First-principles data

Pd2Si (Pnma), neutral Pd vacancy (4-fold site), 24-atom cell; DFT-PBE; DOS within ~0.4 eV of EF 0.210 states/eV per atom
PdSe2 (Pa-3), Cu substituting for Pd, 12.5% Cu; DFT (LDA); DOS within ~0.4 eV of EF 0.555 states/eV per atom
rutile VO2(100) slab (P42/mnm), 4.5 Å film; r2SCAN+rVV10; DOS within ~0.2 eV of EF 0.334 states/eV per atom; spin polarisation of the electronic states near the Fermi level 100 %
Sc2Ni2In (P4/mbm); DFT-PBEsol; V/N 16.5 Å^3/atom
CoAl, (110)-cut slab, about 10 Å thick, with Ti for the outermost Al; r2SCAN+rVV10; WF 4.89 eV
Co4Pt2Ni(100) slab (C2/m), 4.2 Å film; DFT-PBEsol; average nearest-neighbor distance 2.374 Å; slab thickness d between the centres of the outermost atoms 3.203 Å; minimum nearest-neighbour distance 2.308 Å
wurtzite BP(10-10) slab, 13.8 Å film; PBE+D3(BJ); IP 4.93 eV
WMo2Si6 (C222); PET-MAD-S 1.6 (machine-learned potential); lowest zone-center optical phonon frequency (negative if imaginary) 167.6 cm⁻¹